Computed values

Ag<sub>2</sub>CaSnCl<sub>6</sub> (R3, no. 146) | MACE-MPA-0 (machine-learned potential) | bulk modulus 32 GPa